DFT results

Within r2SCAN+rVV10, C6H9N15O4 [P-1] is found to have an electron effective mass of 25.00 m_e.